{"compound": "hexagonal Zn₃CuPd₂Zr₃", "space_group": "P6̄2m", "method": "r2SCAN", "calculated band-gap energy [eV]": 0.00}